Relaxed structures from a DFT study of an Al vacancy near the interface of pseudomorphic Al0.25Ga0.75N on GaN(0001)

They can include metastable forms and reference structures, such as a clean host or a free molecule. Learned potentials proposed many of the starting structures, and made any amorphous part.

A periodic cell (Al19Ga140N160, charge -3), relaxed in r2SCAN:
319
Lattice="12.7344 0 0 0 11.0283 0 0 0 25.7721" pbc="T T T"
N -0.001 1.841 0.717
N 3.179 1.837 0.672
N 6.366 1.844 0.686
N 9.553 1.837 0.672
N 1.587 4.596 0.718
N 4.779 4.593 0.686
N 7.953 4.593 0.686
N 11.145 4.596 0.718
N -0.001 7.354 0.67
N 3.179 7.356 0.716
N 6.366 7.355 0.67
N 9.553 7.356 0.716
N 1.591 10.109 0.716
N 4.772 10.107 0.716
N 7.96 10.107 0.716
N 11.141 10.109 0.716
Ga 1.596 0.923 1.333
Ga 4.776 0.927 1.316
Ga 7.956 0.927 1.316
Ga 11.136 0.923 1.333
Ga 3.19 3.675 1.317
Ga 6.366 3.677 1.321
Ga 9.542 3.675 1.317
Ga 12.733 3.677 1.345
Ga 1.585 6.437 1.333
Ga 4.78 6.429 1.316
Ga 7.952 6.429 1.316
Ga 11.146 6.437 1.333
Ga -0.001 9.185 1.333
Ga 3.183 9.191 1.344
Ga 6.366 9.184 1.331
Ga 9.549 9.191 1.344
N 1.592 0.92 3.293
N 4.774 0.922 3.282
N 7.958 0.922 3.282
N 11.14 0.92 3.293
N 3.183 3.676 3.283
N 6.366 3.677 3.285
N 9.548 3.676 3.283
N 12.733 3.676 3.3
N 1.588 6.435 3.292
N 4.776 6.433 3.282
N 7.956 6.433 3.282
N 11.144 6.435 3.292
N 3.182 9.191 3.299
N 6.366 9.189 3.291
N 9.55 9.191 3.299
N 12.733 9.188 3.293
Ga -0.001 1.838 3.929
Ga 3.185 1.84 3.925
Ga 6.366 1.84 3.919
Ga 9.547 1.84 3.925
Ga 1.593 4.595 3.925
Ga 4.775 4.596 3.92
Ga 7.957 4.596 3.92
Ga 11.138 4.595 3.925
Ga -0.001 7.353 3.934
Ga 3.185 7.351 3.925
Ga 6.366 7.35 3.924
Ga 9.547 7.351 3.925
Ga 1.59 10.11 3.929
Ga 4.776 10.113 3.924
Ga 7.957 10.113 3.924
Ga 11.142 10.11 3.929
N -0.001 1.838 5.882
N 3.183 1.839 5.879
N 6.366 1.839 5.874
N 9.549 1.839 5.879
N 1.591 4.596 5.88
N 4.774 4.596 5.875
N 7.958 4.596 5.875
N 11.141 4.596 5.88
N -0.001 7.353 5.885
N 3.183 7.352 5.879
N 6.366 7.352 5.877
N 9.549 7.352 5.879
N 1.59 10.109 5.883
N 4.774 10.111 5.878
N 7.958 10.111 5.878
N 11.142 10.109 5.883
Ga 1.591 0.92 6.525
Ga 4.776 0.92 6.522
Ga 7.956 0.92 6.522
Ga 11.141 0.92 6.525
Ga -0.001 3.677 6.525
Ga 3.184 3.678 6.523
Ga 6.366 3.677 6.521
Ga 9.548 3.678 6.523
Ga 1.592 6.433 6.526
Ga 4.774 6.433 6.523
Ga 7.957 6.433 6.523
Ga 11.14 6.433 6.526
Ga -0.001 9.191 6.529
Ga 3.183 9.191 6.525
Ga 6.366 9.191 6.521
Ga 9.548 9.191 6.525
N 1.59 0.919 8.471
N 4.775 0.92 8.467
N 7.957 0.92 8.467
N 11.142 0.919 8.471
N 3.183 3.678 8.468
N 6.366 3.677 8.468
N 9.549 3.678 8.468
N 12.733 3.676 8.473
N 1.59 6.434 8.472
N 4.774 6.434 8.468
N 7.958 6.434 8.468
N 11.141 6.434 8.472
N 3.182 9.191 8.473
N 6.366 9.192 8.466
N 9.549 9.191 8.473
N 12.733 9.19 8.476
Ga -0.001 1.837 9.125
Ga 3.183 1.839 9.119
Ga 6.366 1.84 9.125
Ga 9.549 1.839 9.119
Ga 1.593 4.596 9.125
Ga 4.775 4.596 9.126
Ga 7.957 4.596 9.126
Ga 11.139 4.596 9.125
Ga -0.001 7.351 9.126
Ga 3.184 7.351 9.125
Ga 6.366 7.354 9.12
Ga 9.549 7.351 9.125
Ga 1.591 10.11 9.126
Ga 4.777 10.111 9.124
Ga 7.955 10.111 9.124
Ga 11.141 10.11 9.126
N -0.001 1.836 11.068
N 3.181 1.838 11.053
N 6.366 1.838 11.062
N 9.551 1.838 11.053
N 1.593 4.597 11.065
N 4.773 4.597 11.062
N 7.959 4.597 11.062
N 11.14 4.597 11.065
N -0.001 7.351 11.068
N 3.181 7.35 11.066
N 6.366 7.357 11.054
N 9.551 7.35 11.066
N 1.588 10.111 11.07
N 4.777 10.111 11.064
N 7.955 10.111 11.064
N 11.144 10.111 11.07
Ga 1.596 0.923 11.726
Ga 4.774 0.923 11.729
Ga 7.958 0.923 11.729
Ga 11.136 0.923 11.726
Ga 3.187 3.674 11.729
Ga 6.366 3.677 11.736
Ga 9.545 3.674 11.729
Ga 12.733 3.678 11.717
Ga 1.593 6.432 11.731
Ga 4.779 6.434 11.73
Ga 7.953 6.434 11.73
Ga 11.139 6.432 11.731
Ga -0.001 9.188 11.727
Ga 3.186 9.19 11.718
Ga 6.366 9.19 11.73
Ga 9.546 9.19 11.718
N 12.733 3.676 13.648
N 3.181 9.19 13.648
N 9.551 9.19 13.648
N 1.617 0.934 13.672
N 4.731 0.939 13.656
N 8.001 0.939 13.656
N 11.115 0.934 13.672
N 3.177 3.631 13.656
N 9.555 3.631 13.656
N 6.366 3.678 13.65
N 1.562 6.447 13.676
N 11.17 6.448 13.676
N 4.811 6.465 13.657
N 7.921 6.465 13.657
N 12.733 9.149 13.676
N 6.366 9.167 13.673
Ga -0.001 1.842 14.303
Al 3.188 1.842 14.287
Al 9.544 1.842 14.287
Ga 1.603 4.585 14.316
Ga 11.128 4.585 14.316
Al -0.001 7.343 14.292
Ga 3.196 7.346 14.317
Ga 9.536 7.346 14.317
Al 6.366 7.356 14.29
Ga 1.595 10.107 14.303
Ga 4.774 10.125 14.316
Ga 7.958 10.126 14.316
Ga 11.137 10.107 14.303
Ga 6.366 1.856 14.367
Ga 4.79 4.59 14.367
Ga 7.942 4.59 14.367
N 6.366 1.658 16.206
N 3.171 1.832 16.173
N 9.561 1.832 16.173
N 4.621 4.69 16.206
N 8.111 4.689 16.206
N -0.001 7.352 16.18
N 6.366 7.368 16.174
N -0.001 1.87 16.254
N 1.526 4.567 16.256
N 11.206 4.567 16.256
N 3.151 7.421 16.256
N 9.582 7.42 16.256
N 1.609 10.102 16.254
N 4.714 10.06 16.256
N 8.018 10.06 16.256
N 11.123 10.101 16.255
Ga 4.791 0.935 16.843
Ga 7.941 0.935 16.843
Ga 3.213 3.682 16.843
Ga 9.519 3.682 16.843
Ga 1.594 6.421 16.844
Ga 4.781 6.417 16.841
Ga 7.95 6.417 16.841
Ga 11.138 6.421 16.844
Ga 6.366 9.191 16.843
Ga 1.604 0.933 16.855
Ga 11.128 0.932 16.855
Al -0.001 3.673 16.855
Ga -0.001 9.179 16.853
Al 3.168 9.192 16.854
Al 9.563 9.191 16.854
N 1.621 0.939 18.821
N 4.726 0.925 18.816
N 8.006 0.925 18.816
N 11.111 0.939 18.821
N 3.166 3.632 18.816
N 9.566 3.632 18.816
N 12.733 3.671 18.753
N 1.555 6.449 18.815
N 11.177 6.449 18.815
N 4.801 6.475 18.815
N 7.931 6.474 18.815
N 3.17 9.193 18.752
N 6.366 9.157 18.816
N 9.562 9.193 18.752
N 12.733 9.151 18.818
Ga -0.001 1.846 19.413
Al 3.19 1.843 19.41
Ga 6.366 1.821 19.388
Al 9.542 1.843 19.41
N 6.366 3.677 19.363
Ga 1.587 4.586 19.407
Ga 4.761 4.607 19.388
Ga 7.971 4.606 19.388
Ga 11.144 4.586 19.407
Al -0.001 7.347 19.406
Ga 3.183 7.359 19.406
Al 6.366 7.35 19.405
Ga 9.549 7.359 19.406
Ga 1.595 10.11 19.413
Ga 4.766 10.107 19.405
Ga 7.966 10.107 19.405
Ga 11.137 10.11 19.413
N 3.18 1.838 21.313
N 9.552 1.838 21.313
N -0.001 7.355 21.306
N 6.366 7.352 21.31
N 6.366 1.779 21.406
N -0.001 1.877 21.383
N 1.543 4.577 21.38
N 4.723 4.626 21.406
N 8.008 4.626 21.406
N 11.189 4.577 21.38
N 3.166 7.402 21.378
N 9.566 7.402 21.378
N 1.618 10.096 21.382
N 4.731 10.073 21.379
N 8.001 10.074 21.379
N 11.114 10.095 21.382
Al 6.366 3.677 21.66
Ga 1.599 0.928 21.969
Ga 4.767 0.907 21.975
Ga 7.965 0.907 21.975
Ga 11.133 0.928 21.969
Ga 3.171 3.676 21.976
Ga 9.56 3.676 21.976
Al 12.733 3.678 21.973
Ga 1.584 6.434 21.964
Ga 4.768 6.447 21.973
Ga 7.963 6.447 21.973
Ga 11.148 6.434 21.964
Ga -0.001 9.183 21.968
Al 3.176 9.19 21.971
Ga 6.366 9.181 21.961
Al 9.556 9.19 21.971
N 6.366 3.677 23.768
N 1.622 0.938 23.939
N 4.728 0.933 23.945
N 8.005 0.933 23.945
N 11.111 0.938 23.939
N 3.171 3.631 23.946
N 9.561 3.631 23.946
N 12.733 3.676 23.877
N 1.554 6.453 23.936
N 4.808 6.468 23.945
N 7.924 6.468 23.944
N 11.178 6.453 23.936
N 12.733 9.149 23.937
N 3.178 9.191 23.875
N 6.366 9.155 23.935
N 9.554 9.191 23.875
Ga -0.001 1.843 24.527
Al 3.18 1.838 24.538
Al 9.552 1.838 24.538
Ga 6.366 1.87 24.467
Ga 1.589 4.593 24.528
Ga 4.802 4.581 24.467
Ga 7.93 4.581 24.467
Ga 11.143 4.593 24.528
Al -0.001 7.351 24.536
Ga 3.182 7.355 24.526
Al 6.366 7.357 24.535
Ga 9.55 7.355 24.526
Ga 1.593 10.108 24.526
Ga 4.771 10.109 24.525
Ga 7.961 10.109 24.525
Ga 11.138 10.108 24.526

A periodic cell (Al19Ga140N160, charge +3), relaxed in r2SCAN:
319
Lattice="12.7344 0 0 0 11.0283 0 0 0 25.7721" pbc="T T T"
N 0.005 1.832 0.721
N 3.189 1.833 0.667
N 6.37 1.835 0.712
N 9.554 1.831 0.672
N 1.597 4.585 0.714
N 4.783 4.585 0.712
N 7.959 4.585 0.713
N 11.148 4.587 0.719
N 0.005 7.344 0.673
N 3.191 7.344 0.715
N 6.369 7.342 0.669
N 9.553 7.346 0.719
N 1.598 10.1 0.72
N 4.778 10.102 0.719
N 7.963 10.101 0.718
N 11.145 10.1 0.72
Ga 4.774 0.917 1.349
Ga 7.967 0.916 1.35
Ga 9.554 3.663 1.35
Ga 1.591 6.428 1.35
Ga 6.37 9.176 1.35
Ga 1.603 0.915 1.35
Ga 11.141 0.915 1.351
Ga 0.005 3.669 1.362
Ga 3.189 3.662 1.35
Ga 6.371 3.669 1.364
Ga 4.785 6.427 1.352
Ga 7.956 6.428 1.35
Ga 11.152 6.43 1.351
Ga 0.004 9.177 1.352
Ga 3.188 9.182 1.362
Ga 9.554 9.184 1.362
N 1.597 0.919 3.301
N 4.776 0.919 3.3
N 7.961 0.919 3.299
N 11.143 0.919 3.3
N 0.003 3.675 3.308
N 3.187 3.673 3.301
N 6.369 3.675 3.309
N 9.552 3.673 3.299
N 1.593 6.432 3.3
N 4.779 6.431 3.302
N 7.958 6.432 3.3
N 11.146 6.433 3.3
N 0.002 9.187 3.301
N 3.186 9.188 3.308
N 6.369 9.185 3.3
N 9.552 9.189 3.307
Ga 0.002 1.836 3.936
Ga 3.186 1.838 3.942
Ga 6.369 1.836 3.939
Ga 9.553 1.837 3.939
Ga 1.596 4.594 3.938
Ga 4.777 4.594 3.941
Ga 7.962 4.594 3.939
Ga 11.144 4.595 3.935
Ga 3.186 7.35 3.939
Ga 0.002 7.351 3.939
Ga 6.369 7.351 3.942
Ga 9.553 7.351 3.936
Ga 1.593 10.109 3.937
Ga 4.779 10.109 3.936
Ga 7.96 10.109 3.936
Ga 11.145 10.109 3.937
N 0 1.841 5.893
N 3.184 1.844 5.899
N 6.368 1.844 5.896
N 9.551 1.842 5.893
N 1.595 4.599 5.896
N 4.776 4.6 5.9
N 7.959 4.599 5.896
N 11.143 4.6 5.891
N 0.001 7.357 5.893
N 3.186 7.357 5.897
N 6.367 7.358 5.899
N 9.551 7.358 5.891
N 1.592 10.114 5.893
N 4.777 10.115 5.893
N 7.959 10.115 5.892
N 11.143 10.114 5.893
Ga 1.59 0.923 6.521
Ga 4.776 0.923 6.521
Ga 7.96 0.924 6.521
Ga 11.142 0.923 6.522
Ga 3.184 3.681 6.527
Ga 6.368 3.681 6.525
Ga 9.553 3.68 6.52
Ga 12.733 3.68 6.519
Ga 1.591 6.439 6.519
Ga 4.776 6.438 6.525
Ga 7.962 6.439 6.519
Ga 11.142 6.438 6.519
Ga -0.001 9.196 6.52
Ga 3.184 9.198 6.521
Ga 6.369 9.199 6.522
Ga 9.55 9.197 6.522
N 1.588 0.929 8.485
N 4.775 0.928 8.486
N 7.958 0.93 8.483
N 11.139 0.93 8.483
N 3.184 3.686 8.499
N 6.366 3.687 8.498
N 9.552 3.683 8.48
N 12.731 3.685 8.482
N 1.588 6.444 8.482
N 4.774 6.443 8.497
N 7.961 6.446 8.479
N 11.14 6.444 8.479
N 3.183 9.205 8.487
N 6.367 9.207 8.486
N 9.547 9.204 8.485
N 12.731 9.201 8.481
Ga 3.182 1.839 9.1
Ga 6.369 1.841 9.102
Ga 9.548 1.848 9.109
Ga 12.729 1.847 9.106
Ga 1.583 4.608 9.096
Ga 4.776 4.606 9.108
Ga 7.969 4.611 9.097
Ga 11.139 4.608 9.103
Ga 3.175 7.367 9.095
Ga 6.375 7.37 9.093
Ga 9.553 7.366 9.105
Ga 12.728 7.364 9.101
Ga 1.585 10.12 9.104
Ga 4.776 10.122 9.11
Ga 7.96 10.126 9.113
Ga 11.141 10.122 9.107
N 3.181 1.838 11.077
N 6.365 1.846 11.077
N 12.727 1.85 11.073
N 9.54 1.851 11.076
N 1.582 4.613 11.071
N 4.774 4.613 11.124
N 7.973 4.619 11.063
N 11.138 4.614 11.067
N 3.171 7.375 11.071
N 6.375 7.381 11.062
N 9.552 7.372 11.069
N 12.729 7.366 11.065
N 1.582 10.123 11.073
N 4.776 10.133 11.085
N 7.956 10.138 11.086
N 11.141 10.127 11.073
Ga 3.148 3.669 11.642
Ga 6.412 3.678 11.644
Ga 4.778 6.495 11.634
Ga 1.576 0.927 11.693
Ga 4.78 0.938 11.71
Ga 7.956 0.942 11.72
Ga 11.132 0.933 11.7
Ga 9.557 3.689 11.701
Ga 12.718 3.688 11.682
Ga 11.138 6.45 11.697
Ga 1.577 6.453 11.686
Ga 7.967 6.456 11.694
Ga 3.175 9.218 11.681
Ga 6.372 9.216 11.697
Ga 9.55 9.209 11.69
Ga 12.723 9.201 11.694
N 6.39 3.709 13.647
N 12.732 3.69 13.642
N 7.927 6.483 13.649
N 3.182 9.213 13.646
N 9.54 9.223 13.649
N 1.615 0.951 13.668
N 4.757 0.97 13.71
N 7.95 0.987 13.722
N 11.098 0.955 13.672
N 3.173 3.65 13.682
N 9.553 3.654 13.656
N 1.558 6.465 13.666
N 4.803 6.491 13.671
N 11.167 6.469 13.666
N 6.365 9.181 13.673
N 12.726 9.167 13.666
Ga 4.779 4.621 13.848
Ga 1.569 4.617 14.249
Ga 3.162 7.378 14.244
Al 6.392 7.38 14.24
Al 3.172 1.834 14.251
Ga 6.348 1.918 14.316
Al 9.545 1.868 14.272
Ga 12.719 1.851 14.264
Ga 7.99 4.64 14.323
Ga 11.131 4.614 14.271
Ga 9.549 7.379 14.274
Al 12.721 7.367 14.258
Ga 1.575 10.12 14.258
Ga 4.778 10.124 14.263
Ga 7.957 10.143 14.275
Ga 11.136 10.129 14.274
N 6.397 7.384 16.149
N 3.163 1.801 16.16
N 9.545 1.861 16.176
N 12.729 1.882 16.234
N 1.565 4.585 16.224
N 11.196 4.594 16.232
N 8.048 4.664 16.197
N 0.008 7.352 16.16
N 3.173 7.388 16.221
N 9.563 7.44 16.236
N 1.607 10.081 16.227
N 4.745 10.084 16.239
N 11.115 10.114 16.239
N 7.984 10.151 16.248
N 6.306 1.997 16.426
Ga 1.527 0.872 16.849
Ga 11.129 0.933 16.846
Ga 9.53 3.71 16.81
Al 12.692 3.675 16.833
Ga 7.993 6.414 16.814
Ga 11.137 6.447 16.826
Al 3.151 9.213 16.835
Al 9.56 9.218 16.835
Ga 12.711 9.176 16.842
Ga 4.679 0.852 16.9
Ga 8.017 0.956 16.905
Ga 2.896 3.479 16.936
Ga 1.565 6.442 16.854
Ga 4.81 6.792 16.919
Ga 6.405 9.237 16.854
N 5.933 3.207 17.061
N 6.079 3.316 18.325
N 0.012 3.656 18.722
N 3.178 9.149 18.72
N 9.562 9.187 18.728
N 1.62 0.913 18.796
N 4.707 0.86 18.821
N 8.026 0.893 18.833
N 11.115 0.933 18.802
N 3.154 3.601 18.795
N 9.568 3.613 18.79
N 1.557 6.431 18.798
N 4.825 6.419 18.765
N 7.937 6.45 18.79
N 11.181 6.438 18.792
N -0.001 9.139 18.796
N 6.372 9.123 18.801
Ga 4.738 4.57 19.335
Ga 6.377 1.662 19.424
Al 3.167 1.778 19.448
Al 9.572 1.819 19.436
Ga 12.732 1.826 19.427
Ga 1.551 4.592 19.444
Ga 11.19 4.586 19.415
Ga 3.149 7.341 19.436
Al 6.4 7.336 19.431
Al 12.729 7.346 19.414
Ga 9.594 7.382 19.416
Ga 4.757 10.032 19.44
Ga 1.588 10.079 19.425
Ga 7.988 10.059 19.44
Ga 11.148 10.103 19.421
Ga 8.217 4.718 19.476
N 3.186 1.816 21.305
N 9.561 1.821 21.307
N 6.372 1.857 21.331
N 4.835 4.541 21.268
N 7.934 4.558 21.339
N 0.008 7.335 21.293
N 6.371 7.332 21.293
N 0.008 1.86 21.369
N 1.569 4.559 21.369
N 11.185 4.56 21.361
N 3.195 7.363 21.361
N 9.557 7.374 21.361
N 1.633 10.069 21.366
N 4.746 10.064 21.373
N 7.995 10.068 21.376
N 11.116 10.075 21.367
Ga 1.596 0.899 21.998
Ga 4.767 0.897 21.992
Ga 7.982 0.902 21.992
Ga 11.148 0.902 21.996
Ga 3.194 3.646 21.975
Ga 9.58 3.636 22.003
Al 0.007 3.655 21.994
Al 6.374 3.65 21.956
Ga 1.584 6.423 21.996
Ga 4.793 6.41 21.972
Ga 7.959 6.442 22
Ga 11.159 6.423 21.991
Ga 0.003 9.165 21.991
Al 3.186 9.169 21.996
Ga 6.371 9.165 22.001
Al 9.562 9.176 21.994
N 6.372 3.663 23.835
N 1.632 0.925 23.934
N 4.749 0.925 23.925
N 7.996 0.927 23.927
N 11.114 0.927 23.935
N 3.198 3.626 23.912
N 9.555 3.626 23.931
N 0.006 3.663 23.871
N 1.563 6.44 23.931
N 4.817 6.429 23.91
N 7.929 6.437 23.928
N 11.183 6.441 23.93
N 0.005 9.137 23.931
N 6.371 9.133 23.935
N 3.189 9.173 23.871
N 9.556 9.177 23.872
Ga 6.372 1.832 24.545
Ga 1.596 4.58 24.546
Ga 4.789 4.576 24.545
Ga 7.957 4.578 24.546
Ga 3.191 7.34 24.547
Ga 0.005 1.83 24.554
Al 3.19 1.826 24.551
Al 9.556 1.824 24.557
Ga 11.156 4.583 24.553
Al 0.005 7.342 24.558
Al 6.369 7.336 24.554
Ga 9.559 7.346 24.552
Ga 1.601 10.092 24.553
Ga 4.775 10.092 24.552
Ga 7.968 10.093 24.551
Ga 11.145 10.094 24.552

A periodic cell (Al19Ga140N160, charge +3), relaxed in r2SCAN:
319
Lattice="12.7344 0 0 0 11.0283 0 0 0 25.7721" pbc="T T T"
N -0.001 1.843 0.719
N 3.184 1.841 0.673
N 6.366 1.845 0.718
N 9.549 1.841 0.673
N 1.59 4.597 0.717
N 4.778 4.596 0.716
N 7.955 4.596 0.716
N 11.142 4.597 0.717
N -0.001 7.355 0.671
N 3.184 7.357 0.718
N 6.366 7.356 0.673
N 9.549 7.357 0.718
N 1.593 10.111 0.719
N 4.773 10.113 0.72
N 7.959 10.113 0.72
N 11.14 10.111 0.719
Ga 1.596 0.925 1.352
Ga 4.769 0.926 1.355
Ga 7.964 0.926 1.355
Ga 11.136 0.925 1.352
Ga -0.001 3.679 1.362
Ga 3.183 3.673 1.353
Ga 6.366 3.68 1.367
Ga 9.55 3.673 1.352
Ga 1.585 6.44 1.351
Ga 4.779 6.439 1.352
Ga 7.953 6.439 1.352
Ga 11.148 6.44 1.351
Ga -0.001 9.186 1.351
Ga 3.182 9.193 1.364
Ga 6.366 9.188 1.354
Ga 9.55 9.193 1.364
N 1.593 0.923 3.3
N 4.773 0.923 3.303
N 7.959 0.923 3.303
N 11.139 0.923 3.3
N 3.183 3.676 3.301
N 6.366 3.677 3.31
N 9.549 3.676 3.301
N 12.733 3.679 3.306
N 1.589 6.437 3.299
N 4.776 6.435 3.3
N 7.956 6.435 3.3
N 11.143 6.437 3.299
N 3.183 9.193 3.308
N 6.366 9.191 3.302
N 9.549 9.193 3.308
N 12.733 9.19 3.299
Ga -0.001 1.84 3.937
Ga 3.182 1.84 3.943
Ga 6.366 1.839 3.942
Ga 9.55 1.84 3.943
Ga 1.591 4.598 3.936
Ga 4.773 4.598 3.94
Ga 7.959 4.598 3.94
Ga 11.141 4.598 3.936
Ga -0.001 7.354 3.94
Ga 3.182 7.353 3.937
Ga 6.366 7.354 3.94
Ga 9.55 7.353 3.937
Ga 1.589 10.112 3.937
Ga 4.775 10.112 3.94
Ga 7.957 10.112 3.94
Ga 11.143 10.112 3.937
N 3.183 1.838 5.897
N 6.366 1.839 5.9
N 9.548 1.838 5.897
N 12.733 1.839 5.891
N 1.59 4.597 5.89
N 4.775 4.596 5.895
N 7.957 4.596 5.895
N 11.141 4.597 5.89
N 3.182 7.353 5.891
N 6.366 7.353 5.892
N 9.55 7.353 5.891
N 12.733 7.353 5.893
N 1.589 10.11 5.891
N 4.774 10.112 5.897
N 7.958 10.112 5.897
N 11.142 10.11 5.891
Ga 1.588 0.919 6.52
Ga 4.774 0.92 6.526
Ga 7.957 0.92 6.526
Ga 11.143 0.919 6.52
Ga 3.18 3.679 6.519
Ga 6.366 3.678 6.525
Ga 9.551 3.679 6.519
Ga 12.733 3.678 6.521
Ga 1.59 6.434 6.521
Ga 4.773 6.436 6.52
Ga 7.959 6.436 6.52
Ga 11.142 6.434 6.521
Ga 3.18 9.19 6.52
Ga 6.366 9.19 6.52
Ga 9.552 9.19 6.52
Ga 12.733 9.19 6.521
N 1.588 0.918 8.48
N 4.775 0.919 8.497
N 7.956 0.92 8.497
N 11.143 0.918 8.48
N 3.179 3.678 8.479
N 6.365 3.676 8.496
N 9.552 3.678 8.479
N 12.732 3.676 8.483
N 1.59 6.433 8.48
N 4.773 6.436 8.479
N 7.958 6.436 8.479
N 11.141 6.433 8.481
N 3.179 9.188 8.482
N 6.365 9.187 8.482
N 9.552 9.188 8.483
N 12.733 9.19 8.481
Ga 3.173 1.843 9.094
Ga 6.366 1.839 9.108
Ga 9.559 1.843 9.095
Ga 12.733 1.838 9.104
Ga 1.589 4.598 9.106
Ga 4.765 4.602 9.097
Ga 7.966 4.601 9.097
Ga 11.142 4.598 9.106
Ga 3.179 7.349 9.106
Ga 6.366 7.348 9.104
Ga 9.552 7.349 9.106
Ga 12.733 7.352 9.104
Ga 1.587 10.109 9.104
Ga 4.772 10.1 9.095
Ga 7.959 10.1 9.096
Ga 11.144 10.109 9.105
N 3.17 1.843 11.063
N 6.365 1.838 11.124
N 9.561 1.844 11.064
N 12.733 1.837 11.071
N 1.592 4.596 11.071
N 4.761 4.605 11.063
N 7.969 4.604 11.064
N 11.138 4.596 11.072
N 3.18 7.346 11.072
N 6.366 7.347 11.068
N 9.551 7.346 11.073
N 12.733 7.351 11.066
N 1.587 10.11 11.072
N 4.773 10.095 11.07
N 7.958 10.096 11.07
N 11.144 10.11 11.072
Ga 4.733 0.898 11.633
Ga 7.997 0.898 11.634
Ga 6.365 3.729 11.639
Ga 1.582 0.917 11.691
Ga 11.149 0.917 11.691
Ga 3.178 3.682 11.699
Ga 9.552 3.682 11.7
Ga 12.732 3.679 11.683
Ga 1.585 6.431 11.696
Ga 4.771 6.438 11.703
Ga 7.96 6.437 11.704
Ga 11.146 6.432 11.697
Ga 3.17 9.179 11.682
Ga 6.365 9.177 11.688
Ga 9.56 9.179 11.682
Ga 12.732 9.184 11.694
N 6.364 3.697 13.637
N 12.732 3.677 13.641
N 3.18 9.186 13.644
N 9.55 9.186 13.645
N 1.622 0.935 13.666
N 4.731 0.924 13.672
N 7.999 0.925 13.673
N 11.108 0.935 13.667
N 3.187 3.64 13.668
N 9.541 3.641 13.671
N 1.559 6.449 13.667
N 4.809 6.445 13.67
N 7.922 6.443 13.673
N 11.172 6.449 13.667
N 6.365 9.152 13.669
N 12.732 9.153 13.667
Ga 6.365 1.845 13.821
Al 3.168 1.851 14.241
Al 9.563 1.851 14.242
Ga 4.771 10.085 14.245
Ga 7.959 10.085 14.246
Ga 12.732 1.843 14.251
Ga 1.589 4.596 14.27
Ga 4.776 4.593 14.316
Ga 7.951 4.591 14.318
Ga 11.141 4.596 14.27
Ga 3.181 7.339 14.267
Al 6.365 7.342 14.261
Ga 9.55 7.339 14.268
Al 12.733 7.349 14.258
Ga 1.585 10.106 14.264
Ga 11.145 10.106 14.264
N 3.168 1.854 16.154
N 9.563 1.853 16.155
N 12.732 1.885 16.224
N 1.551 4.573 16.237
N 4.729 4.627 16.236
N 7.997 4.623 16.244
N 11.179 4.573 16.237
N 3.177 7.385 16.233
N 6.366 7.368 16.167
N 9.553 7.384 16.234
N 12.733 7.352 16.161
N 1.621 10.099 16.236
N 4.746 10.077 16.228
N 7.986 10.077 16.229
N 11.11 10.098 16.236
Ga 1.543 0.917 16.841
Ga 11.189 0.916 16.841
Ga 3.186 3.701 16.836
Ga 9.549 3.7 16.839
Al 12.733 3.685 16.831
Ga 1.58 6.43 16.829
Ga 4.787 6.434 16.825
Ga 7.944 6.436 16.828
Ga 11.151 6.43 16.83
Al 9.585 9.15 16.828
Al 3.146 9.15 16.828
Ga 12.733 9.173 16.837
Ga 4.449 0.754 16.93
Ga 8.282 0.754 16.931
Ga 6.365 9.165 16.856
N 6.387 3.538 17.266
N 6.386 3.719 18.449
N 0 3.672 18.726
N 3.179 9.202 18.72
N 9.554 9.203 18.72
N 1.628 0.946 18.793
N 4.732 0.94 18.789
N 8.001 0.94 18.791
N 11.105 0.946 18.794
N 3.178 3.639 18.799
N 9.558 3.639 18.801
N 1.557 6.456 18.793
N 4.809 6.473 18.796
N 7.926 6.475 18.798
N 11.176 6.456 18.794
N -0.001 9.16 18.795
N 6.366 9.158 18.805
Ga -0.001 1.852 19.424
Al 3.151 1.861 19.44
Al 9.583 1.861 19.441
Ga 1.554 4.607 19.417
Ga 11.179 4.607 19.418
Al 0 7.361 19.408
Ga 3.155 7.379 19.416
Al 6.367 7.355 19.426
Ga 9.578 7.379 19.417
Ga 1.585 10.113 19.419
Ga 4.757 10.052 19.445
Ga 7.976 10.052 19.445
Ga 11.147 10.112 19.419
Ga 6.367 1.663 19.454
Ga 4.605 4.708 19.459
Ga 8.125 4.706 19.457
N 3.183 1.842 21.302
N 9.551 1.842 21.302
N 6.367 1.887 21.33
N 4.813 4.579 21.344
N 7.92 4.58 21.344
N 0 7.356 21.291
N 6.367 7.363 21.3
N -0.001 1.88 21.366
N 1.56 4.58 21.362
N 11.174 4.58 21.363
N 3.184 7.396 21.361
N 9.549 7.396 21.361
N 1.625 10.095 21.363
N 4.742 10.099 21.37
N 7.991 10.099 21.37
N 11.109 10.095 21.363
Ga 1.589 0.921 21.995
Ga 4.747 0.923 22.003
Ga 7.986 0.924 22.004
Ga 11.144 0.92 21.995
Al -0.001 3.68 21.989
Ga 3.168 3.668 22
Al 6.367 3.688 21.976
Ga 9.565 3.668 22
Ga 1.58 6.444 21.988
Ga 11.154 6.444 21.988
Ga 4.782 6.462 21.998
Ga 7.951 6.461 21.998
Ga -0.001 9.183 21.987
Al 3.174 9.194 21.993
Ga 6.367 9.188 22.004
Al 9.559 9.194 21.993
N 6.366 3.678 23.849
N 1.627 0.944 23.932
N 4.744 0.946 23.929
N 7.989 0.946 23.93
N 11.106 0.943 23.932
N 3.185 3.641 23.929
N 9.547 3.641 23.93
N -0.001 3.68 23.868
N 1.557 6.458 23.928
N 4.81 6.455 23.929
N 7.923 6.455 23.929
N 11.176 6.458 23.929
N -0.001 9.155 23.929
N 3.184 9.195 23.869
N 6.366 9.155 23.936
N 9.548 9.195 23.87
Ga -0.001 1.848 24.552
Al 3.181 1.843 24.56
Al 9.552 1.843 24.56
Ga 6.366 1.85 24.556
Ga 1.584 4.599 24.551
Ga 4.78 4.596 24.551
Ga 7.953 4.596 24.551
Ga 11.149 4.599 24.551
Al -0.001 7.357 24.555
Ga 3.18 7.361 24.552
Al 6.367 7.355 24.561
Ga 9.553 7.361 24.552
Ga 1.593 10.11 24.552
Ga 4.769 10.109 24.556
Ga 7.964 10.109 24.556
Ga 11.139 10.11 24.552
